rhombohedral Te$_{4}$Ti$_{3}$ [R-3], (0001)-plane biaxial strain: -2% | HISS+SOC | V/N: 27.4 Å³/atom
WIr2Co [Ama2] | SevenNet-0 (machine-learned potential) | V/N: 13.9 Å³/atom